First-principles data

| crystal | space group | case | theory | remark | result |
|---|---|---|---|---|---|
| Ga₃Al₃P₂As₄ | Pmm2, #25 | tin replacing gallium (next to 3 As and 1 P), 1/6 substitution | HSE06 | - | computed widest gap near the Fermi level 1.585 eV; computed gap between filled and empty levels 0.000 eV |
| Pd₈In (110) | I4/mmm, #139 | film 17.6 angstroms in thickness | r²SCAN | - | computed band gap 0.00 eV |
| Ca₆Mg₂N | Fm3̄m, #225 | neutral calcium self-interstitial, 36 atoms/cell | r²SCAN+D4 | - | density of states within about 0.4 eV of the Fermi level 0.730 states/eV per atom |
| Ti₂MoFe (110) | P4/mmm, #123 | film 8.5 angstroms in thickness | EAM (force field) | - | surface energy 1.75 J/m2 |
| BaAuCu | P6̄m2, #187 | lithium replacing gold, 1/8 substitution | LDA | - | density of states within about 0.4 eV of the Fermi level 0.418 states/eV per atom |
| TaW₂Mo₄ | I4mm, #107 | neutral tungsten vacancy (8-fold site), 35-atom supercell, referenced to the pure elements | rev-vdW-DF2 | doubtful: it includes the strain energy of another functional's geometry | formation energy 3.76 eV |
| Co2PtNiCu4 | P3m1 | - | EAM (force field) | - | shear modulus (Hill average) 52.07 GPa; Young's modulus (Hill average) 139.4 GPa; elastic constant C11 230.5 GPa; elastic constant C12 133.7 GPa; elastic constant C13 82.00 GPa; elastic constant C33 244.7 GPa |
| Y₂CoIn₂ | C2/m, #12 | - | GGA-PBEsol | - | density of states within about 0.4 eV of the Fermi level 0.719 states/eV per atom |
| SrCaTe₄ (100) | P4/nbm, #125 | film 10.3 angstroms in thickness | GGA-PBEsol | - | surface energy 0.47 J/m2 |
| Ag₂GeS₂Te (100) | Imm2, #44 | film 4.1 angstroms in thickness | SG4 | - | ionization potential 5.17 eV |
| YbAu4 | C2/m | Li substituting for Au, 1 in 24 | HSE12 | - | density of states within about 0.4 eV of the Fermi level 0.260 states/eV per atom |
| SrGeF | - | thin film exposing the (112̄0) face, thickness t ≈ 8 Å (ordered-cell indices) | BLYP | - | electron affinity 2.26 eV |
| Ag₂ZnGeTe₄ | I4̄, #82 | - | B1WC | doubtful | computed widest gap near the Fermi level 0.806 eV |
| CaAu₆Ga₂ | P3̄1m, #162 | - | HSE06 | - | density of states within about 0.4 eV of the Fermi level 0.259 states/eV per atom |
| Ta₂W₂O₁₁ | R3̄m, #166 | - | HISS | - | computed band gap 5.09 eV |
| GdSn2 | Cmcm | - | GGA-PBEsol | - | magnetic moment 2.35 μB/atom |
| CdHgZn₂S₄ | I4̄, #82 | neutral mercury on the cadmium site, 32-atom supercell, referenced to the pure elements | r²SCAN | - | formation energy 1.20 eV |
| LaHfAu2Ga2 | Amm2 | neutral Hf-on-Ga antisite, 24-atom cell, from the pure elements | r²SCAN | - | formation energy 2.01 eV |
| A15 Ta₃Au | - | iron replacing gold, 1/8 substitution | HSE06 | - | density of states within about 0.4 eV of the Fermi level 0.826 states/eV per atom |
| Hf₃Ti₂VN₆ | P3m1, #156 | neutral titanium vacancy (site 2 of 2), 48 atoms/cell | PBEsol+DMFT | - | largest lasting moment of a d shell in the paramagnet 0.810 μB; largest instantaneous moment of a d shell 1.944 μB |
| Rh₆Al₆SiGe₂ | R3̄, #148 | - | HISS | - | density of states within about 0.4 eV of the Fermi level 0.301 states/eV per atom; energy of mixing from Rh2Al2Si and Rh2Al2Ge in the P-3m1 structure 0.745 meV/atom |
| V₂RhC (112̄0) | R3m, #160 | film 5.7 angstroms in thickness | BEEF-vdW | - | work function 4.34 eV |
| SrAu₃ (112̄0) | R3̄m, #166 | film 11.7 angstroms in thickness | HISS | - | computed band gap 0.00 eV |
| Hf₅GaSb₃ | P6₃/mcm, #193 | lead replacing antimony, 1/12 substitution | r²SCAN | - | substitution energy 0.84 eV |
| MnPdNiAu | I4̄m2, #119 | platinum replacing nickel, 1/8 substitution | GGA-PBEsol | - | substitution energy -0.28 eV |
| SrGa2Se2Te2 | Cccm | neutral Ga vacancy, 28-atom cell, from the pure elements | PET-OMat-S (machine-learned potential) | - | formation energy 2.56 eV |
| Ca₂CdAsSb | Cmc2₁, #36 | - | TPSS | - | volume 28.1 Å³/atom |
| CaY₂Te₃ | P3̄m1, #164 | - | r²SCAN | - | volume 30.2 Å³/atom |
| InGaN2 | - | (100) film, about 8 Å thick ({11-20} on the underlying hexagonal axes), with Y for the outermost In | HISS | - | computed smallest direct gap 2.558 eV |
| Mg₆CoNiAu₄ | I4/mmm, #139 | - | GGA-PBEsol | doubtful: it relaxed to a cell whose proportions differ from the given one's by over 8% | density of states within about 0.4 eV of the Fermi level 0.460 states/eV per atom; spin polarisation near the Fermi level -16.98 %; largest spin moment on one atom 0.553 μB; energy of mixing from Mg3NiAu2 and Mg3CoAu2 in the P4/mmm structure 1.736 meV/atom |
| In₂Al₂AsSb₃ (112̄0) | P3m1, #156 | film 8.8 angstroms in thickness | HSE06 | - | ionization potential 5.31 eV |
| FrRb2Ag3Sb2 | R-3m | neutral Sb-on-Ag antisite, 32-atom cell | r²SCAN+rVV10 | doubtful: the moment doesn't fit the electron count, so bands are partly filled on this k-mesh | net spin moment of the cell 1 μB; largest spin moment on one atom 0.309 μB |